DFT results

A two-dimensional crystal of rhombohedral Sb$_2$SnTe$_4$ (R$\bar{3}$m, rhombohedral) (2 layers) was studied in rev-vdW-DF2, where its electron affinity equals 4.5 eV.
Within r²SCAN, a trigonal ordered In$_{0.25}$Ga$_{0.75}$P(11$\bar{2}$0) slab (P3m1, trigonal) (7.9 Å film) is found to have an electron affinity of 3.7 eV.
Within GGA-PBE, a trigonal Pb$_3$STe$_2$(10$\bar{1}$0) slab (P$\bar{3}$m1, trigonal) (15.6 Å film) is found to have an electron affinity of 4.0 eV.
Within LDA, the (11-20) surface of K2PtC2 (P-3m1) (7.6 Å film) is found to have an electron affinity of 2.2 eV.
Within HSE06@PBE, an orthorhombic Al$_2$AsGaP$_2$(010) slab (Imm2, orthorhombic) (5.9 Å film) is found to have an electron affinity of 4.8 eV.
a rutile O$_2$Sn(001) slab (P4$_2$/mnm, tetragonal) (4.9 Å film) was studied in HSEsol, where its electron affinity equals 5.7 eV. Experimentally, O2Sn (P42/mnm) has an electron affinity of 4.8 eV.
Within PBEsol+D3(BJ), a trigonal ordered Sn$_{0.5}$Ge$_{0.5}$(11$\bar{2}$0) slab (P3m1, trigonal) (6.5 Å film, hydrogen-capped) is found to have an electron affinity of 3.8 eV.
Within SCAN, the (110) surface of LiBiI4 (Imma) (12.5 Å film) is found to have an electron affinity of 4.4 eV.
Within GGA-PBEsol, a two-dimensional crystal of MoSe$_2$ is found to have an electron affinity of 3.8 eV.
a trigonal Ag$_2$BrCl$_2$Li(11$\bar{2}$0) slab (P3m1, trigonal) (5.8 Å film) was studied in LAK, where its electron affinity equals 4.0 eV.
A (110)-oriented film of AlN (about 11 Å thick, with Ga for the outermost Al) was studied in GGA-PBEsol, where its electron affinity equals 3.6 eV.
A two-dimensional crystal of monoclinic ordered Hf$_{0.5}$Zr$_{0.5}$S$_2$ (C2/m, monoclinic) (1 layer) was studied in GGA-PBE, where its electron affinity equals 5.3 eV.
A two-dimensional crystal of Janus SSeSn (P3m1, trigonal) (2 layers) was studied in r2SCAN+D3(BJ) (remark: doubtful), where its electron affinity equals 5.6 eV.
a trigonal F$_6$GeKRb(11$\bar{2}$0) slab (P3m1, trigonal) (8.8 Å film) was studied in HSE06@PBE, where its electron affinity equals 2.3 eV.
The (110) surface of RbNaClI (P4mm) (12.9 Å film) was studied in GGA-PBEsol, where its electron affinity equals 1.9 eV.
a baddeleyite-type O$_2$Ti(001) slab (P2$_1$/c, monoclinic) (9.9 Å film) was studied in LDA+U (remark: doubtful: the cells may differ in a second way, such as a distortion that only some of them made, so their differences needn't come from the stated change), where its electron affinity equals 4.6 eV. As measured, O2Ti (phase not stated) has an electron affinity of 3.9 eV.